Simulation summary

Within PBE0-D3(BJ)//ωB97X-D3(BJ), dissociative ionization of gas-phase Mn(OH)(Me-amd) via e⁻ + Mn(OH)(Me-amd) → Mn(OH) + Me-amd⁺ (rearranged isomer) + 2 e⁻ (Me-amd: N,N'-dimethylacetamidinato) (remark: not checked against measurements) is found to have a reaction threshold energy from thermochemistry at 0 K of 11.90 eV.
Ge(100)-(2×1), with one Cl on each dimer atom, after replacing 6.3 Cl per nm² by F (1.28 nm² cell) was studied in HSE06//r2SCAN+rVV10 (remark: r2SCAN+rVV10 missed its lab check on level shifts), where its valence band edge of the top half of the slab, referenced to the vacuum level equals -7.54 eV and its conduction band edge of the slab's upper half on the absolute (vacuum) scale equals -5.86 eV.
Within harmonic transition-state theory on rev-vdW-DF2, the AlH(CH₃)₂F* fragmentation step giving AlH(CH₃)F* + CH₃* on a RuAl(110) slab with an Al/Ru mixed termination (remark: this method missed its lab check on barriers) is found to have a base-10 logarithm of the forward reaction rate constant in s⁻¹ at 200 °C of 10.7, a base-10 logarithm of the forward reaction rate constant in s⁻¹ at 300 °C of 11.0, a base-10 logarithm of the forward reaction rate constant in s⁻¹ at 400 °C of 11.2 and a log10 of the backward rate constant in site⁻¹ s⁻¹ at 300 °C and unit coverages of 2.7.
gaseous SeCl(NiPr2) (name: chloro(diisopropylamido)selenium) was studied in ωB97M-V//ωB97X-D3(BJ) (remark: not checked against measurements; the ion is at best metastable), where its adiabatic IP equals 7.83 eV.
Within RPBE//rev-vdW-DF2, the surface step Si₃H₈* → SiH₃SiH₂* + SiH₃* on Si-terminated tetragonal MoSi₂(112) with a preadsorbed Br coverage of 6.5 nm⁻² (in-plane cell area 1.24 nm²) (remark: the surface itself rearranges; the layer has a lower arrangement that the search missed; the barrier may be too high, as the path starts above the reactants' lowest state; the layer rearranges into a higher form than its reference, and a lower one may exist; the reactant is unbound in this method, so this means little) is found to have a forward activation barrier from the adsorbed reactant of 2.99 eV.
A Ga atom (bonded to 5 O; 3.93 Å from the defect) at interstitial H (charge -1; as H on metal; nearest metals Ga at 1.6 Å, Ga at 2.8 Å, Ga at 2.9 Å, Ga at 3.0 Å and Ga at 3.2 Å) in amorphous Ga₂O₃ (a-Ga₂O₃) was studied in r²SCAN (remark: not checked against measurements; a learned potential made the glass; usually not the lowest form at this charge; without the cell's charged background, about 0.2 eV higher per unit of positive charge; with the core hole its sign may differ), where its Ga 1s binding energy shift without final-state effects, relative to the Ga average in the defect-free film equals 0.03 eV and its change in the atom's initial-state Ga 1s binding energy on introducing the defect equals -0.16 eV.
Within rev-vdW-DF2, an ordered monolayer of the thiol C6HF5S (R-SH → RS* + ½ H2, R = pentafluorophenyl) on (111) face of bare aluminum (areal density 4.15 nm⁻², 2-molecule supercell) (remark: not checked against measurements; a thicker slab binds a little more weakly) is found to have a per-molecule reaction energy ΔEr (from the uncoated surface and gaseous reactant, ΔEr < 0 favorable) of -1.32 eV and a reaction energy per unit area relative to the uncoated surface and gas-phase molecules (negative = favorable) of -5.5 eV/nm².
Within HSE06, a Co-for-Zn substitution in zinc blende ZnS [F-43m, No. 216] (net spin moment: 3 μB for charge 0, 2 μB for charge -1) (remark: such energies were too low in their lab check) is found to have a vertical PL energy, conduction band electron captured by the defect at q = 0 of 0.09 eV, an E_abs for electron photoemission to the conduction band from q = -1 (vertical) of 0.63 eV, an Eem for hole capture at q = -1 (vertical, if radiative) of 2.75 eV and an E_abs for hole photoemission to the valence band from q = 0 (vertical) of 3.29 eV.
H in an interstitial position paired with a Ta-for-Hf substitution in monoclinic hafnium(IV) oxide (charge -1, C1 symmetry, local vibrational mode: the 3rd highest of 3) was studied in PBEsol at r2SCAN's lattice, where its harmonic frequency equals 967 cm^-1.
Within a mean-field microkinetic model on optB88-vdW//rev-vdW-DF2 (worse than guessing on published processes), the thermal ALD cycle MoO₂Cl₂ → purge → Si₂H₆ → purge for Mo₅Si₃ on the Si-terminated (110) surface of Mo₅Si₃ (doses: 10 Pa for 2 s then 100 Pa for 10 s, with 5 s purges) (remark: this model missed its lab check; some by-products' volatility is assumed; saturation is unsure, as dense layers rebuild the surface; no growth of Mo5Si3, with solid SiO2 favoured; that may be false, as this functional puts deposition too far uphill) is found to have a net Mo deposition per ALD cycle at 400 °C of 0.00 atoms/nm² and a net Si deposition per ALD cycle at 400 °C of 0.00 atoms/nm².
A Na-for-Ca substitution paired with a Na-for-Ca substitution in cubic CaF₂ (calcium difluoride) [Fm-3m, No. 225] (ground-state structure at each charge state q) was studied in HSE06 (remark: the supercell may bias an open shell's anisotropy; not checked against measurements), where its hydrostatic strain-induced shift in formation energy for charge state q = -1 at ΔV/V = -1.5%, with EF at the valence band maximum equals 37 meV, its hydrostatic strain-induced shift in formation energy for charge state q = -1 at ΔV/V = +1.5%, with EF at the valence band maximum equals -47 meV, its ΔEf at -2% biaxial strain in the (001) plane, lowest-energy defect orientation, q = -1, EF = E_VBM equals -70 meV, its ΔEf at +2% biaxial strain in the (001) plane, lowest-energy defect orientation, q = -1, EF = E_VBM equals -329 meV, its change in defect formation energy at -1% strain under uniaxial stress along [110] for charge state -1, most favorable orientation, Fermi level at the VBM equals -7 meV and its change in defect formation energy at +1% strain under uniaxial stress along [110] for charge state -1, most favorable orientation, Fermi level at the VBM equals -42 meV.
the aqueous oxidation of the Si-C bond of Si(OSiH3)(OH)2-CH3 (a cluster model of a low-k organosilicate) by H2O2 with F⁻ (3 further explicit waters, etchant at 1 mol/L, its parts already together, multistep oxidation) was studied in ωB97M-V/SMD//B3LYP-D4 (remark: this method missed its lab check), where its Gibbs free energy barrier at 25 °C (largest rise from the reactants or any preceding minimum) equals 159.4 kJ mol⁻¹ and its log10(k_Eyring/s⁻¹) per bond at 25 °C with 1 mol/L pre-associated etchant equals -15.1.
HfS2 (P-3m1) with P on 1.04% of the S sites (3.1×10²⁰ cm⁻³) (layered bulk, neutral dopants in a periodic supercell, undoped r2SCAN+rVV10 lattice parameters, without SOC) was studied in r2SCAN on r2SCAN+rVV10 geometries (remark: not checked against measurements), where its total spin moment per impurity equals 1 μ_B, its P local moment equals 0.30 μ_B and its magnetic moment μNN on the neighbors of P equals 0.03 μ_B.
Within LAK ΔSCF on r2SCAN geometries, an O atom (neighbours Zn at 1.94 Å (which has 4 O), In at 2.10 Å (5 O), Zn at 2.15 Å (4 O), Zn at 2.18 Å (5 O), Zn at 2.26 Å (5 O)) in a-In-Zn-O (cation ratio In:Zn = 1:2) (quenched, defect-free, sample ID 5) (remark: not checked against measurements; a learned potential made the glass) is found to have an oxygen 1s core-level binding energy minus its mean value in the film without defects of 0.05 eV.
Within RPBE on r2SCAN geometries, an Bi atom dissolved interstitially in amorphous Ru₅₀Zr₅₀ (relaxation started from the biggest holes in the network, averaged over sites) (remark: not checked against measurements; a learned potential made the glass) is found to have a formation energy in the Bi-rich limit (bulk Bi reference) of 0.64 eV and a dissolution energy at the saddle point of the lowest-barrier hop, relative to bulk Bi of 1.85 eV.
Within rev-vdW-DF2, the band of the antisymmetric Ta-O stretch of OH bonded to Ta (mixed with the bend of OH bonded to Ta; one mode per cell) at the reacting site before the step Ta-O-H* + HfCl4 → Ta-O-HfCl3* + HCl (earlier: TaCl5 binds at O-H and loses Cl as HCl, then H2O replaces the grafted group's Cl with OH, releasing HCl (four times)) on hydroxylated α-cristobalite SiO₂(101) (single silanols, 4.9 OH/nm²) (in-plane cell area of 1.6 nm²) (remark: not checked against measurements) is found to have a surface-normal component of the infrared intensity per cell of 25 km/mol.